Simulation summary

formula; system; method; remark; Al 2p3/2 CLS relative to the substrate component [eV]
F/AlN(0001) at θ = 0.75 F per surface Al; "surface Al atom (bonded to 3 N and F; 1.8 Å below the adsorbate-free surface's top heavy atom) beside intact adsorbed pyridine, 1.00 nm⁻² coverage"; HSE06 ΔSCF on r2SCAN+rVV10 geometries; "its lab check passed, but had no case like this; the slab has an unscreened polarization field; the slab's own field lowers the top's lines by roughly 0.55 eV against the substrate's; a bond of the surface opens"; 0.80
bare non-crystalline Al₂O₃; "surface Al atom (bonded to 3 O, and to C and Zn of the adsorbate; level with the adsorbate-free surface's top heavy atom) beside intact adsorbed ZnEt2, 0.90 nm⁻² coverage"; PBEsol ΔSCF on r2SCAN+rVV10 geometries; "its lab check passed, but had no case like this; one small patch, and a learned potential made the glass; at best metastable, as a reacted form is lower; a bond of the surface opens"; -1.15